## [Ni(C2H2O2S)(H2O)4](aq), octahedral, triplet, ligand bound by 1 carboxyl O and 1 thiol S; ligand, in any protonation state: thioglycolate
B3LYP-D4/C-PCM with 12 explicit outer waters results
⟨r(Ni–O_carboxyl)⟩: 2.058 Å
mean bond length from Ni to the ligand's thiol S: 2.396 Å
average Ni–O_w bond distance: 2.147 Å
number of solute–outer water hydrogen bonds with the solute as donor: 8
count of accepted hydrogen bonds from outer-sphere water: 7

## gaseous FeS⁻, sextet, anion of: iron monosulfide
ωB97X-D3(BJ) results
remark: a ground state's spin is unsure
R_Fe–S: 2.108 Å

## Al-substituted (Rh site) asymmetric 52.2° Σ75 (3 -4 0)/(2 -11 10) boundary in RhAl (CsCl type), most stable configuration found, antisite areal density 1.5 nm⁻²
PBEsol + Landauer transport results
remark: the same calculation in r2SCAN missed its lab check on pure metals' clean boundaries; a lower structure may exist
Sharvin-corrected specific resistance: 4.00 fΩ m²
R̄ (incident from (3 -4 0) grain): 63.2 %
R̄ (incident from (2 -11 10) grain): 63.0 %
Landauer conductance per unit cross-sectional area: 0.1579 ×10¹⁵ S/m²

## reaction Rh(C2H4)2(acac)(g) + 14 HCOOH(g) → Rh(s) + 23 CO(g) + 29/2 H2(g) + 7 H2O(g), acac: acetylacetonate
rev-vdW-DF2 results
remark: this method missed its lab check, putting depositions too far uphill
ΔE_rxn (electronic): 25.65 eV
Gibbs reaction energy at 200 °C, all gases at 1 bar each: 1.64 eV
Gibbs reaction energy at 300 °C, all gases at 1 bar each: -2.48 eV
Gibbs reaction energy at 400 °C, all gases at 1 bar each: -6.60 eV

## O atom transfer from adsorbed MoOCl4 to the Si-terminated (112) surface of tetragonal MoSi2, leaving MoCl4*
rev-vdW-DF2 results
remark: this method puts whole depositions too far uphill; the surface itself rearranges
reaction energy for separately adsorbed reactants and products: -0.35 eV

## gaseous PH2⁺, singlet, cation of: phosphorus dihydride
ωB97X-D3(BJ) results
Hirshfeld charge on P: 0.81 e
q_Hirshfeld per H atom: 0.09 e

## cubic SrTiO3 (space group Pm-3m, no. 221), iron incorporated on the titanium sublattice
HSE results
remark: less sure for a partly filled d or f shell; the host's gap is unsure; this method missed its lab check
(+1/-1) defect level above the top of the valence band: 0.81 eV
(+1/-1) defect level below the bottom of the conduction band: 2.52 eV
(-1/-2) defect level above the top of the valence band: 2.81 eV
(-1/-2) defect level below the bottom of the conduction band: 0.52 eV

## wurtzite CdSe, fluorine incorporated on the selenium sublattice
r2SCAN+rVV10 results
QTAIM charge of the F atom with the defect in the +1 charge state: -0.79 e